Calculated properties

PET-OMAD-S (machine-learned potential) predicts that ordered Ta₀.₅Nb₀.₅N [Pmm2] has an E_f of -1.36 eV per atom.
rev-vdW-DF2 gives a neutral Mo vacancy in 2H-MoTe₂ (24-site supercell) a mean outward relaxation of the nearest neighbours around the defect of -0.070 angstrom and a displacement d_max of the most displaced host atom of 0.085 angstrom.
DFT (r2SCAN) predicts that a (111)-oriented surface of fcc Al (t_film = 9.3 Å) has a surface formation energy of 0.97 J m⁻². In the lab, Al (Fm-3m) shows a mean surface energy of 0.98 J/m².
DFT-PBEsol predicts that a neutral Li vacancy (site 1 of 2) in Li2TaNbO6 [R3] (40-atom cell) has a M_tot per cell of 0.999 μB and a maximum local spin moment of 0.082 μB.
SevenNet-l3i5+D3(BJ) (machine-learned potential) gives F₂Zn [P6₂22] an E_f of -2.16 eV per atom. As measured, F2Zn (P42/mnm) has a formation enthalpy of -764 kJ/mol, or -2.64 eV/atom (298 K).
HSE06@PBE predicts that O₂Zr [P4₂/nmc] has a calculated direct band gap of 6.144 eV. When O2Zr (tetragonal, P42/nmc) is measured, the smallest direct gap is 5.87 eV (film, nanostructure, 5 nm layers in Al2O3 nanolaminate, Al2O3 absorption subtracted, optical transmission and reflection).
DFT-PBEsol predicts that the (11-20) surface of Mg3ZnO4 [R-3m] (7.6 Å film) has a calculated direct band gap of 1.263 eV.
DFT-PBE predicts that Co2IrPtNi4Si8 [Pm] has an E_f of -0.56 eV per atom.